Crystal & Space group & Method & Result \\
\hline
tetragonal Hg$_{3}$BeSe$_{4}$ & I$\bar{4}$2m, No. 121 & HSE06 with independent particles & independent-particle optical dielectric constant from the HSE06 band structure 7.79; α$_{HSE06}$(193 nm) 100.46 per μm \\
LaCu3S3 & R-3 & HSE06 with independent particles & independent-particle optical dielectric constant from the HSE06 band structure 7.24; α$_{HSE06}$(193 nm) 91.08 per μm \\
rhombohedral SmAg3Se3 & No. 148 & HSE06 with independent particles & independent-particle optical dielectric constant from the HSE06 band structure 7.47; α$_{HSE06}$(193 nm) 100.65 per μm \\
tetragonal Ag$_{2}$BeSnS$_{4}$ & I$\bar{4}$2m, No. 121 & HSE06 with independent particles & independent-particle optical dielectric constant from the HSE06 band structure 5.82; α$_{HSE06}$(248 nm) 46.83 per μm \\